Calculated properties

r²SCAN gives hexagonal La3UO6Cl3 (#176) (temperature: 300 K) a wavenumber below which vibrational modes carry 50% of the heat current of 45 cm^-1 and a wavenumber below which vibrational modes carry 90% of the heat current of 374 cm^-1.

r²SCAN gives tetragonal Zn3BeS4 (#121) (temperature: 300 K) a wavenumber below which vibrational modes carry 50% of the heat current of 49 cm^-1 and a wavenumber below which vibrational modes carry 90% of the heat current of 94 cm^-1.

r²SCAN predicts that CuCrHfS4 (Imma) (at 600 K) has a wavenumber below which vibrational modes carry 50% of the heat current of 38 cm^-1 and a wavenumber below which vibrational modes carry 90% of the heat current of 132 cm^-1.

r²SCAN gives double perovskite Ba2CaIrO6 (temperature: 600 K) a wavenumber below which vibrational modes carry 50% of the heat current of 74 cm^-1 and a wavenumber below which vibrational modes carry 90% of the heat current of 274 cm^-1.

r²SCAN+rVV10 predicts that SrCaZnAs2 (Cmc21) (at 600 K) has a wavenumber below which vibrational modes carry 50% of the heat current of 49 cm^-1 and a wavenumber below which vibrational modes carry 90% of the heat current of 136 cm^-1.

r²SCAN gives ErS2 (P21/c) (at 600 K) a wavenumber below which vibrational modes carry 50% of the heat current of 48 cm^-1 and a wavenumber below which vibrational modes carry 90% of the heat current of 138 cm^-1.

r²SCAN+rVV10 gives chalcopyrite CuInTe2 (temperature: 300 K) a wavenumber below which vibrational modes carry 50% of the heat current of 31 cm^-1 and a wavenumber below which vibrational modes carry 90% of the heat current of 68 cm^-1.

r²SCAN+rVV10 gives 1T-TiTe2 (temperature: 600 K) a wavenumber below which vibrational modes carry 50% of the heat current of 52 cm^-1 and a wavenumber below which vibrational modes carry 90% of the heat current of 99 cm^-1.